{"compound": "gas-phase dissociative electron attachment e⁻ + InMe(nPr) → In(nPr)⁻ + CH3", "method": "r2SCAN-D4//ωB97X-D3(BJ)", "remark": "not checked against measurements", "thermochemical onset at 0 K [eV]": 0.77}
{"compound": "zinc-blende GaP", "space_group": "F-43m", "system": "interstitial Si, charge +2, no free-carrier scattering, 1e20 defects/cm³", "method": "PBEsol (partly with r2SCAN force constants) + T-matrix and Boltzmann transport", "remark": "the same calculation in r2SCAN missed its lab check on dopants that give free carriers; the defect's scattering is probably a little low; from a small supercell, whose images affect the defect strongly", "lattice thermal conductivity (LTC) at T = 200 K [W/(m·K)]": 72.7, "lattice thermal conductivity (LTC) at T = 400 K [W/(m·K)]": 37.6, "lattice thermal conductivity (LTC) at T = 600 K [W/(m·K)]": 25.6}
{"compound": "H-covered Ge(001)-2×1, with its top layer of Si", "system": "band of the bend of SiH bonded to two Ge (the higher in wavenumber of 2 such; one mode per cell) at the reacting site after the step H* + H* → H2(g) (with both atoms from the first of two neighbouring top atoms that aren't dimerised (SiH-H and SiH-H); each site atom also has an outer H), 2.6 nm² cell", "method": "rev-vdW-DF2", "remark": "not checked against measurements; the product may have lower forms", "IR intensity per cell with the field normal to the surface [km/mol]": 0.0}
{"compound": "orthorhombic Hf1 Si1", "space_group": "Pnma, #62", "system": "silicon on the hafnium site, energetically most favorable configuration among those sampled", "method": "RPBE + dilute-defect thermodynamics", "remark": "not checked against measurements", "apparent defect formation energy at 300 °C, stoichiometric composition [eV]": 2.89, "Arrhenius formation energy at 300 °C in Hf-rich material (0.2 at.% excess Hf) [eV]": 6.89, "Arrhenius formation energy at 300 °C in Si-rich material (0.2 at.% excess Si) [eV]": 0.00}